Computed values

zinc-blende GaAs, Ti_i defect, charge +2, spin 1, about C3v symmetry, nucleus: As with 4 Ga at 2.49 to 2.56 Å and 1 Ti at 2.80 Å, 2.8 Å from the atom with the most spin, mean of 3 alike; r²SCAN on HSE06 geometries; ⁷⁵As nuclear quadrupole coupling constant: 33.5 MHz; net spin within the atom's Voronoi cell: 0.018 electrons